First-principles data

PbAuAsO<sub>4</sub> [P2/c, No. 13] / DFT (r2SCAN) / average Bader charge of Pb 1.50 e / average Bader charge of Au 0.43 e / average Bader charge of As 2.81 e / average Bader charge of O -1.19 e
Mn<sub>3</sub>Cr<sub>2</sub>Sb(PO<sub>4</sub>)<sub>6</sub> [P1, No. 1] / r²SCAN+U / conduction-band effective mass 4.90 m0